Calculated properties

Task: estimate the r²SCAN+rVV10//rev-vdW-DF2 result for the elementary step H2O* → OH* + H* on Ir(211) precovered with 1.6 cyclopentadienyl groups per nm² (in-plane cell area 1.82 nm²) (remark: not checked against measurements).
Answer: reaction energy with each species adsorbed separately -0.81 eV

Task: estimate the optB88-vdW//rev-vdW-DF2 result for CH3CH(a) → CH2CH(a) + H(a) on Ti5Si3(0001)-Si/Ti (remark: not checked against measurements; the program warned about an electronic state).
Answer: reaction energy with each species adsorbed separately -0.98 eV